SiF$_2$ adsorbate on the clean (0001) surface of ruthenium, molecularly adsorbed at 0.99 per nm² / r2SCAN+rVV10 / shortest Si_ads–Ru_surf bond distance 2.36 Å / largest adsorption-induced change in Si-F bond length 0.024 Å
adsorbed SiClI$_2$ on the Ru/Si-terminated (110) surface of CsCl-type RuSi / rev-vdW-DF2 / smallest bond length between Si of the adsorbate and Ru of the surface 2.32 Å / smallest bond length between I of the adsorbate and Ru of the surface 2.80 Å / length of the Cl–Si bond in the adsorbed state 2.08 Å / maximum Si–I bond distance in the adsorbate 2.75 Å